Calculated properties

ZnAg2Mg in P4/mmm, #123 / DFT-PBEsol / resistivity ρ at 300 K 5.0 uOhm cm
Ga5P3Sb2 in R3m, #160, +0.8% uniaxial deformation along [11-20] / DFT-PBEsol / E_strained − E_unstrained 0.445 meV/atom / axial stress under uniaxial loading (tensile positive) 0.773 GPa